{"compound": "α-MnMoO4", "space_group": "C2/m", "method": "r²SCAN+U", "ρ [g/cc]": 4.14, "E_hull (compound itself excluded from the hull) [meV per atom]": 18, "experiment": "density = 4.05 g/cm³ (monoclinic, 298 K)"}